DFT results

In4Se3S in Pmm2, neutral Li interstitial, 32-atom cell, from the pure elements by rVV10 (remark: doubtful) => formation energy -0.89 eV